Calculated properties

LDA (VWN) run on InGaSSe [No. 160], -1.6% biaxial strain in the (0001) plane finished: theoretical band-gap energy = 0.88 eV